First-principles data

[HSE06] monoclinic AgCsS3 (space group No. 15), (110) surface plane, 10.3 Å slab (remark: doubtful: a label or description may not fit the structure that was computed): VBM depth below vacuum = 5.38 eV
[MACE-MPA-0 (machine-learned potential)] rhombohedral Ca2N (space group No. 166), neutral N vacancy (VN), 36-atom simulation cell, N-rich chemical potentials: E_form = 2.44 eV
[HSE06] orthorhombic MnSc2TeO8 (space group No. 65), substitutional Nb on the Te site (NbTe), site fraction 1/4: substitutional energy = -3.75 eV
[r²SCAN+SOC] monoclinic Zr3Hf3CN3 (space group No. 8), neutral Zr-on-Hf antisite defect (ZrHf) (next to 3 C and 3 N), 30-atom host supercell: mean density of states in a window of roughly ±0.4 eV centred on E_F = 0.476 states/eV per atom
[PBEsol] tetragonal Ir2Mo5Ti (space group No. 115), neutral Mo vacancy (VMo) (next to 2 Ti), pure-element reservoirs, 32-atom supercell: E_form = 2.19 eV
[r2SCAN] thortveitite-type Sc2Ge2O7 (space group C2/m), Pb substituting for Sc, 12.5% Pb: calculated largest energy gap near the Fermi level = 3.225 eV, calculated energy separation between the highest filled and lowest empty states = 0.403 eV
[PBEsol] monoclinic In4S3Se3 (space group No. 5), (100) surface plane, 14.7 Å slab: calculated electronic band gap = 0.48 eV
[HSE06] tetragonal Al3Co4Sc (space group No. 123), neutral Sc vacancy (VSc), pure-element reservoirs, 32-atom supercell (remark: doubtful: it includes the strain energy of another functional's geometry): E_form = 3.71 eV
[r²SCAN+rVV10] tetragonal Pt6MnY (space group No. 123), substitutional Ag on the Pt site (AgPt) (next to 4 Mn and 8 Pt), site fraction 1/24 (remark: doubtful: it includes the strain energy of another functional's geometry): substitutional energy = 0.65 eV
[HSE06] PdNiPtSi2 (space group Pmc21): formation energy per atom = -0.64 eV/atom
[HSE06] monoclinic HfSc3O6 (space group No. 11): formation energy per atom = -3.52 eV/atom
[WC] orthorhombic Zn3CdMgTe5 (space group No. 44), (010) surface plane, 8.8 Å slab: VBM depth below vacuum = 5.34 eV
[HISS] LaCuO3 (space group R-3c): mean density of states in a window of roughly ±0.4 eV centred on E_F = 0.165 states/eV per atom
[r2SCAN] orthorhombic SnPt4 (space group No. 74), (001) surface plane, 22.0 Å slab: average nearest-neighbor distance = 2.726 Å, slab thickness between the outermost nuclei = 20.63 Å, shortest interatomic distance = 2.672 Å
[PBEsol] monoclinic Ru2Si (space group No. 12), (001) surface plane, 16.2 Å slab: calculated electronic band gap = 0.00 eV
[HISS] monoclinic Ni3Co5Si4 (space group No. 6): mean density of states in a window of roughly ±0.4 eV centred on E_F = 0.345 states/eV per atom